DFT results

crystal  case  functional  remark  result
amorphous In-Ga oxide (In:Ga = 1:1)  O atom (bonded to 1 In and 2 Ga; 3.31 Å from the defect) at an O vacancy (charge +2; the missing O was bonded to 2 In and 1 Ga; nearest metals In at 2.3 Å, In at 2.4 Å, Ga at 3.3 Å, In at 3.4 Å and In at 3.6 Å)  HSE06 on r2SCAN geometries  such values missed their lab check; a learned potential made the glass  quadrupole coupling C_Q of ¹⁷O 6.48 MHz
aluminum nitride (AlN)  O atom occupying a N lattice site, total spin moment of 0 μB in the +1 charge state and 1 μB in the 0 charge state  HISS  one charge is never the lowest (negative U); this method missed its lab check  transition level above valence band (+1/0) 5.94 eV; transition level below conduction band (+1/0) 0.68 eV
one Pd adatom on 4H-polytype SiC(0001) with every top Si capped by one H  -  HSE06//r2SCAN+rVV10  the same calculation in r2SCAN+rVV10 missed its lab check on barriers  hopping diffusion barrier in the easiest direction 0.181 eV
adsorbate-free Ru(0001)  surface Ru atom (bonded to 9 Ru, and to O of the adsorbate; level with the adsorbate-free surface's top heavy atom; one of 3 alike) beside intact adsorbed Ru(acac)3, areal coverage of 0.63 per square nanometer  r2SCAN ΔSCF on r2SCAN+rVV10 geometries  its lab check passed, but had no case like this; partly dissociated, with a bond stretched by over 18%  core-level Ru 3d5/2 binding energy (from the Fermi level, calibrated to one measured line) 279.88 eV; core-level Ru 3d5/2 binding-energy shift (relative to the substrate's own line) -0.11 eV; initial-state part of the Ru 3d5/2 shift (relative to the substrate's own line) -0.04 eV; final-state (screening) part of the Ru 3d5/2 shift (relative to the substrate's own line) -0.07 eV
atomic B adsorbed on Ir(111) precovered with 21.3 B per nm²  1.03 nm² cell  optB88-vdW//rev-vdW-DF2  the same calculation in rev-vdW-DF2 missed its lab check on clean surfaces; the search may have missed a lower arrangement of the layer  formation energy (against BH3(g) and H2(g)) -0.83 eV; change in adsorption energy from the clean surface (positive if weaker) 0.48 eV
α-cristobalite SiO2(101) surface with 4.9 single silanol groups per nm²  F atom (bonded to Nb) of intact adsorbed NbF5, areal coverage of 0.61 per square nanometer  r2SCAN ΔSCF on r2SCAN+rVV10 geometries  not checked against measurements  core-level F 1s binding-energy shift (relative to F bonded to Nb in gaseous NbF5, a mean over 5 such atoms) -0.71 eV; initial-state part of the F 1s shift (relative to F bonded to Nb in gaseous NbF5, a mean over 5 such atoms) 0.03 eV; final-state (screening) part of the F 1s shift (relative to F bonded to Nb in gaseous NbF5, a mean over 5 such atoms) -0.74 eV
substitutional Ti on an Ga site near the amorphous Al2O3/amorphous InGa3Zn2O8 interface  0.4 Å from interface 1 in a-InGa3Zn2O8, coordinated by 4 O  HISS  one site in one model; one charge is only metastable; the glass itself may hold the carrier  transition level above valence band of amorphous InGa3Zn2O8 (+1/0) 3.82 eV
Se_N substitutional at an N dangling-bond site with two Si and one Ga neighbour, near a Si3N4/polar-face Al0.25Ga0.75N interface  amorphous Si3N4 on Al0.25Ga0.75N(0001) (metal polarity), interface 1, 1.3 Å into the Si3N4  HSE06  one site in one model; not checked against measurements  passivation reaction energy (negative if exothermic) exchanging atoms with trigonal Se and N2 molecules (Fermi level at mid-gap of Al0.25Ga0.75N) 0.21 eV